Calculated properties

Ba2 O6 Sb1 Zn1 (space group Fm-3m) / DFT-PBEsol (remark: without LO-TO splitting) / top optical phonon: 647 cm⁻¹
Cd5 Mg1 Te6 (space group R3) / AM05 / volume: 34.8 Å³ per atom